Computed values

Formula	Symmetry	System	Theory	Remark	Mean electron effective mass [electron masses]	experiment
tetragonal PbTiO3	P4mm	+0.5% biaxial strain in the (001) plane	GGA-PBEsol	doubtful: the result may have an error that comes from the set-up or the analysis	0.79	-
Rb2K3Cl5	C2/m	-1.2% biaxial strain in the (010) plane	GGA-PBEsol	-	0.37	-
14H-CSi	-	-3.6% equibiaxial strain in (0001)	GFN1-xTB (tight binding)	-	0.63	unstrained CSi (α, wurtzite, P63mc): electron mass 0.6 m_e
MnO3Zr	R-3	-	GGA-PBEsol	doubtful	2.38	-
cubic BaO3Ti	-	uniaxial strain ∥ [110]: +0.5%	vdW-DF-cx	-	0.57	unstrained BaO3Ti (P4mm): electron mass 6.5 m_e
La2MgO4	I4/mmm	-0.8% equibiaxial strain in (001)	r²SCAN	-	0.55	-
C6Si5Sn	P3m1	P = 6 GPa	r²SCAN	-	0.42	-
BrI2PbRb	Pmmm	-	revTPSS	-	0.52	-
Mg3Cd3S5Se	P3m1	-	GGA-PBEsol	-	0.28	-
ordered Ge0.2Si0.8C	R3m	-	GFN1-xTB (tight binding)	-	0.48	-
K3ClI2	P-3m1	-	r²SCAN	-	0.38	-
BaHfO6PbZr	Pmmm	uniaxial strain ∥ [010]: +1%	rSCAN	doubtful	0.70	-
AsSSbTe2	-	2D slab, +1.5% equibiaxial in-plane strain	LAK	-	0.11	-
ordered Si0.5Ge0.5O2	P21/c	+2.25% equibiaxial strain in (001)	r²SCAN	-	0.36	-
GaIn2P3	Cm	Cm-ordered	LDA	-	0.07	-
InN3ScY	C2/m	-	optB88-vdW	-	0.39	-
BeSO4	F-43m	-	GGA-PBE	-	0.69	-
SeZn	-	+3.6% equibiaxial strain in (001)	LDA (VWN)	-	0.07	unstrained SeZn (zincblende, F-43m): electron mass 0.17 m_e (300 K, density-of-states)
ordered Mg0.5Zn0.5O	P-4m2	-0.8% equibiaxial strain in (110)	WC	-	0.25	-
tetragonal BaO2	I4/mmm	-	r²SCAN	-	0.57	-
Cs6Se6SnZn	Cm	-	GGA-PBEsol	-	0.39	-
Na2O	Pnma	-	GGA-PBE	-	0.30	-
GaInO3	P63/mmc	(0001) biaxial strain, ε_∥ = +1.6%, ε_⊥ = 0	GGA-PBE	-	0.16	-
GaSe	-	2D slab	optB88-vdW	-	0.15	-